Q: What does HSE give for a neutral Ni vacancy in NiAl12 (space group Im-3) (52-atom cell, Ni-rich) (remark: doubtful: it includes the strain energy of another functional's geometry)?
A: The ΔEf is 2.05 eV.

Task: estimate the r²SCAN result for a Se substitutional on Ag (5-fold site) in Ag6SiSO8 (space group I41/amd, No. 141) (1/12 substitution).
Answer: lattice parameter along the a axis 6.936 angstrom, lattice parameter c 18.18 angstrom, average distance from the dopant site to its 2 nearest neighbors 2.112 angstrom and ΔV/V (per-atom volumes) 0.756 %

Task: estimate the mBEEF result for a S substitutional on As (site 2 of 2) in In4As3Sb (space group P-4m2, No. 115) (1/12 substitution).
Answer: calculated HOMO-LUMO energy gap ΔEHL 0.000 eV

Task: estimate the LDA result for a neutral Al vacancy in chalcopyrite AgAlS2 (space group I-42d) (40-atom cell, from the pure elements) (remark: doubtful: it includes the strain energy of another functional's geometry).
Answer: ΔEf 5.98 eV

Task: estimate the HSE result for Ti3Ir2NiGa3 (space group P-62m).
Answer: volume per atom 14.5 Å³/atom

Task: estimate the LDA result for Pd substituting for Li in ilmenite-type LiNbO3 (space group R-3) (1 in 8) (remark: doubtful: it includes the strain energy of another functional's geometry).
Answer: energy of substitution 5.27 eV

Task: estimate the r²SCAN result for Nb7B6S (space group P-1, No. 2) (distant dopant pair).
Answer: near-Fermi-level density of states (DOS, window half-width ≈ 0.4 eV) 0.363 states/eV per atom

Q: What does r²SCAN give for a (010) slab of CaAs2 (space group P21/m, No. 11) (7.5 Å thin film)?
A: The average nearest-neighbor distance is 2.573 angstrom, the film thickness (nucleus to nucleus) is 5.819 angstrom and the smallest interatomic separation is 2.329 angstrom.

Task: estimate the SOGGA result for the (100) surface of HfNb2Sn (space group P21/m) (12.7 Å film).
Answer: near-Fermi-level density of states (DOS, window half-width ≈ 0.2 eV) 0.942 states/eV per atom

Q: What does HSE give for HfGeSiN4 (space group Cm, No. 8)?
A: The calculated widest band gap in the vicinity of the Fermi level is 3.061 eV and the calculated HOMO-LUMO energy gap ΔEHL is 3.061 eV.

Task: estimate the HSE result for CsSnSb (space group P63mc, No. 186).
Answer: lattice parameter along the a axis 4.485 angstrom, lattice parameter c 14.33 angstrom, ρ_calc 4.967 g/cc, average nearest-neighbor distance 3.224 angstrom and smallest interatomic separation 2.932 angstrom

Task: estimate the r²SCAN+SOC result for a neutral missing Ag atom in BaLa3Ag4 (space group P4/mmm, No. 123) (32 atoms per supercell).
Answer: near-Fermi-level density of states (DOS, window half-width ≈ 0.4 eV) 0.931 states/eV per atom